First-principles data

With DFT (PBEsol), we obtain for S2 Se2 Sn1 Ti1 (C2/m, No. 12) (uniaxially strained by +3% along [010], zero transverse strain) a density of states within about 0.2 eV of the Fermi energy of 0.274 states/eV per atom. With r2SCAN meta-GGA, we obtain for Hg1 Y1 (Pm-3m, No. 221) (remark: doubtful: the average over energy may be far from the value at the Fermi level itself, and can even change the other way) a density of states within about 0.2 eV of the Fermi energy of 0.730 states/eV per atom. With DFT (PBEsol), we obtain for Ag2 In4 Sn1 (I4mm, No. 107) (+2.4% biaxial strain in (100), no Poisson relaxation) a density of states within about 0.2 eV of the Fermi energy of 0.465 states/eV per atom, an E(ε) − E(0) of 9.508 meV atom⁻¹ and an average in-plane stress (σxx + σyy)/2 (tensile > 0) of 2.541 GPa. Calculations on Fe1 Ni1 (R-3m, No. 166) with AM05 yield a density of states within about 0.2 eV of the Fermi energy of 0.890 states/eV per atom, an average Fermi velocity of 3.562 10⁵ m/s, a spin polarization near the Fermi level of -59.46 % and a highest spin moment of any atom of 2.548 Bohr magnetons. In the lab, Fe0.5Ni0.5 (alloy, Fm-3m) shows an ordered moment of 2.54 μB (single crystal, for Fe, 300 K, disordered, neutron scattering). With r2SCAN meta-GGA, we obtain for C2 Ge2 Si3 Sn1 (Pm, No. 6) (at p = 20 GPa) a density of states within about 0.2 eV of the Fermi energy of 0.179 states/eV per atom. With DFT (PBE), we obtain for fcc Pd ((001) plane strained biaxially by -1%) a density of states within about 0.2 eV of the Fermi energy of 2.219 states/eV per atom, an average Fermi velocity of 2.831 10⁵ m/s, an E(ε) − E(0) of 1.245 meV atom⁻¹ and an average in-plane stress (σxx + σyy)/2 (tensile > 0) of -1.534 GPa. With rVV10, we obtain for Sn4C3Ge (P3m1) a density of states within about 0.2 eV of the Fermi energy of 0.244 states/eV per atom. With revPBE, we obtain for VNbSe4 (Cmmm) a density of states within about 0.2 eV of the Fermi energy of 0.738 states/eV per atom, a spin polarization near the Fermi level of 75.36 % and a highest spin moment of any atom of 1.901 Bohr magnetons.